{"compound": "Rh(111) (clean surface)", "system": "surface Rh atom (bonded to H and 9 Rh, and to Si of the adsorbate; 0.1 Å above the adsorbate-free surface's top heavy atom) beside reacted SiHCl3 (split into Cl2Si (on Rh), H (on Rh) and Cl (on Rh)), 1.01 nm⁻² coverage", "method": "r2SCAN ΔSCF on r2SCAN+rVV10 geometries", "remark": "its lab check passed, but had no case like this; other products may be lower", "core-level Rh 3d5/2 binding energy (from the Fermi level, calibrated to one measured line) [eV]": 307.13, "core-level Rh 3d5/2 binding-energy shift (relative to the substrate's own line) [eV]": -0.09, "initial-state part of the Rh 3d5/2 shift (relative to the substrate's own line) [eV]": -0.40, "final-state (screening) part of the Rh 3d5/2 shift (relative to the substrate's own line) [eV]": 0.31}